Calculated properties

interstitial H in non-crystalline Sn-Zn oxide of metal ratio Sn:Zn = 1:1, structure 2, 155 atoms per cell, E_F = E_C, μ = ½E(H₂) / DD-PBE0 (remark: a learned potential made the glass; not checked against measurements) / formation energy E^f[X^q] of the lowest-energy site, q = +1 -0.95 eV